Computed values

## ordered W0.375Mo0.625 (space group Cmm2, orthorhombic), uniaxial [100] strain of +2.4%
r2SCAN meta-GGA results
density of states within about 0.2 eV of the Fermi level: 0.553 states/eV per atom
energy relative to the unstrained cell: 10.05 meV/atom
uniaxial stress, positive in tension: 9.034 GPa

## Sc3V3Tl2C2 (scandium vanadium thallium carbide) (space group P-4m2, tetragonal), (110) plane strained biaxially by -0.5%
DFT-LDA results
density of states within about 0.2 eV of the Fermi level: 0.618 states/eV per atom
spin polarisation near the Fermi level: -14.27 %
largest spin moment on one atom: 1.138 μB